Computed values

r2SCAN+D3(BJ) run on 1T-titanium(IV) telluride in P-3m1, -0.5% uniaxial deformation along [11-20] finished: average strain perpendicular to the loading direction = 0.132 %
r²SCAN run on La9Co2NiBi3 in P-3m1, +2.4% uniaxial deformation along [1-100] finished: average strain perpendicular to the loading direction = -0.714 %
r²SCAN run on Mn2FePtPd2 in P4mm, -1.5% uniaxial deformation along [110] (remark: not the ground state) finished: average strain perpendicular to the loading direction = 0.581 %
GGA-PBEsol run on Rh5PtNi4 in P3m1, -2.4% uniaxial strain along [0001] finished: average strain perpendicular to the loading direction = 0.731 %
r²SCAN run on Ti2InN MAX phase, -0.8% uniaxial deformation along [1-100] finished: average strain perpendicular to the loading direction = 0.191 %
HSE run on AgAlS2 in P3m1, -1% uniaxial strain along [11-20] finished: average strain perpendicular to the loading direction = 0.257 %
r²SCAN run on Pd6Se in R-3m, -1% uniaxial deformation along [1-100] finished: average strain perpendicular to the loading direction = 0.513 %
rev-vdW-DF2 run on GST-124 in R3m, +1.2% uniaxial deformation along [11-20] finished: average strain perpendicular to the loading direction = -0.352 %
r²SCAN run on NiAs-type NbS in P63/mmc, -1.5% uniaxial strain along [1-100] finished: average strain perpendicular to the loading direction = 0.485 %
r2SCAN+D3(BJ) run on YHCl2 in P63/mmc, +0.5% uniaxial strain along [1-100] finished: average strain perpendicular to the loading direction = -0.105 %
r²SCAN run on VSiC2 in P3m1, -0.5% uniaxial deformation along [11-20] finished: average strain perpendicular to the loading direction = 0.124 %
r²SCAN run on TiVO4 in I41md, -1% uniaxial deformation along [100] (remark: doubtful: the reference from which the result counts may be unsound) finished: average strain perpendicular to the loading direction = 0.280 %
r²SCAN run on Au2SnSb in P4/mmm, +1.6% uniaxial strain along [110] finished: average strain perpendicular to the loading direction = -0.297 %
r²SCAN run on TiPdAu in I4mm, -2% uniaxial deformation along [110] finished: average strain perpendicular to the loading direction = 0.550 %
r²SCAN run on B2AsBi in R3m, -1% uniaxial deformation along [11-20] finished: average strain perpendicular to the loading direction = 0.146 %
r²SCAN run on LaAu2CdGa2 in P-3m1, -1.5% uniaxial deformation along [0001] finished: average strain perpendicular to the loading direction = 0.396 %
r²SCAN run on Sc2TiZnN in P4/mmm, -3% uniaxial deformation along [001] finished: average strain perpendicular to the loading direction = 0.670 %
r²SCAN run on MgInSnSb in P4mm, +1.5% uniaxial deformation along [001] finished: average strain perpendicular to the loading direction = -0.597 %
HSE run on AlB3As4 in R3m, +3% uniaxial deformation along [1-100] finished: average strain perpendicular to the loading direction = -0.409 %
r²SCAN run on CuBeSe2 in I-42d, +0.5% uniaxial strain along [110] finished: average strain perpendicular to the loading direction = -0.174 %
HSE run on 2H-ScCuO2 in P63/mmc, -0.75% uniaxial strain along [0001] finished: average strain perpendicular to the loading direction = 0.250 %
GGA-PBEsol run on MnB2 in P6/mmm, +2.4% uniaxial strain along [0001] finished: average strain perpendicular to the loading direction = -0.454 %
r²SCAN run on Zr3Au2In in P4/mmm, -1% uniaxial deformation along [001] finished: average strain perpendicular to the loading direction = 0.422 %
r²SCAN run on tungstic oxide in P-421m, -1.6% uniaxial deformation along [001] finished: average strain perpendicular to the loading direction = 0.611 %